Calculated properties

Within ωB97M-V//ωB97X-D3(BJ), the gas-phase reaction TaCl5(AsH3)⁻ → TaCl5⁻ + AsH3 (remark: not checked against measurements; far from the other functionals) is found to have a fragmentation energy at 0 K of 0.32 eV. Within r²SCAN+rVV10, a short-circuited thin-film capacitor of (001)-oriented P4mm KNbO3 contacted by the SrO planes of two SrVO3(001) electrodes (17-cation-layer film, NbO2 termination, SrVO3 (cubic perovskite) strained to the film lattice, abrupt monodomain model) (remark: not checked against measurements) is found to have an electrode ε2 (lower principal value, matched to film, tensile +) of 3.9 % and a higher principal misfit strain in the electrode fitted to the film (+ tensile, − compressive) of 3.9 %. the third transition state in the aqueous cleavage of the Si-Si bond of SiHF2-SiH3 (a cluster model of silicon) by F⁻ (3 further explicit waters, etchant at 1 mol/L, associative path; at this point: Si-Si breaks) was studied in ωB97M-V/SMD//B3LYP-D4, where its Wiberg index of the scissile Si–Si bond to the leaving group equals 0.20, its IAO net charge q(Si) of the central atom equals 1.72 e and its q_IAO(leaving Si) equals -0.26 e. The reaction O-[C4H12NSi]* + MoO2Br2 → O-MoOBr2(O[C4H12NSi])* at a full inhibitor layer of bis(dimethylamino)dimethylsilane (bound by SiMe2(NMe2)2 + H* → SiC4H12N* + C2H7N; 1.8 per nm²), less one molecule per cell, on amorphous Al2O3 with 7.2 OH per 100 Å² of surface (in-plane cell area 1.11 nm²) was studied in rev-vdW-DF2//r²SCAN+rVV10 (remark: not checked against measurements; one patch of a glass that a learned potential made; other bonds change too; the slab has a lower form), where its ΔE_rxn (separated reactants → adsorbed products) equals -0.81 eV.